Simulation summary

Mn3FeCl8 [C2/m] by r2SCAN+U+rVV10 → layer net moment 19 μB per formula unit, layer thickness between outermost nuclei 2.80 Å, layer strain when freed 0.0 %, layer spacing in the crystal 5.82 Å, shortest contact between layers 3.68 Å
Ag(NO3)2 (argentic nitrate) [P2_1/c, No. 14] by r2SCAN+rVV10 → layer net moment 1 μB per formula unit, layer thickness between outermost nuclei 4.13 Å, layer spacing in the crystal 4.16 Å, shortest contact between layers 2.73 Å